Computed values

With DFT (PBEsol), we obtain for MnZrO3 [R-3] (+1.6% [1-100] uniaxial strain) a maximum site-projected spin moment of 4.382 Bohr magnetons, a strain-induced change in total energy of 1.416 meV atom⁻¹ and a uniaxial normal stress (compression negative) of 2.488 GPa.
Calculations on MgCr2S4 [Fd-3m] with DFT (PBEsol) yield a maximum site-projected spin moment of 2.886 Bohr magnetons.